Simulation summary

We ran r2SCAN with HSE06 band edges on nickel in an interstitial position in rhombohedral aluminum trifluoride (remark: a lower state may be missing; less sure for a partly filled d or f shell; an unsure finite-size correction; the host's gap may be too narrow) and found that its charge-state transition level (2+/1+) referenced to the VBM is 5.00 eV and its charge-state transition level (2+/1+) under the CBM is 5.52 eV.
We ran ωB97M-V//ωB97X-D3(BJ) on the gas-phase dissociative ionization e⁻ + SiMe2(NMe2)2 → SiMe(NMe2)2 + CH3⁺ + 2 e⁻ (remark: not checked against measurements) and found that its thermodynamic energy threshold E_thr at 0 K is 13.75 eV.
When SiC (polytype 4H, P63mc) with 7.6×10²⁰ cm⁻³ of P impurities at 1.56% occupancy of the Si sublattice (neutral dopant in a periodic supercell, quasi-cubic site with 4 C neighbors, undoped r2SCAN lattice parameters, 3m site symmetry, without SOC) is calculated with TASK on r2SCAN geometries (remark: not checked against measurements; another form is close in energy, and other methods may prefer it), the VBM energy of the doped crystal relative to the pristine VBM, after alignment at the host cores is -0.023 eV, the band-unfolding weight of the VBM state is 98 %, the P-projected weight of the valence-band edge is 0.3 %, the conduction-band shift ΔE_c relative to the undoped crystal, aligned at the host cores is -0.059 eV, the spectral weight P_Km(k) of the conduction band edge state is 97 % and the P contribution to the conduction band minimum is 2.8 %.
We ran r2SCAN+rVV10 on polar orthorhombic (Pca21) HfO₂ with Ba on 3.12% of the cation sites and compensating vacancies on 1.56% of the O sites ((001) film, -2% biaxial strain, Hf₃₁BaO₆₃ SQS cell, homogeneous polarization switching with polar and spacer layers interchanged) (remark: this method missed its lab check; real films switch at far lower fields) and found that its intrinsic coercive field for forward switching, from the steepest slope of the energy path is 17.9 MV/cm and its intrinsic coercive field from the maximum slope of the switching path, backward is 15.3 MV/cm.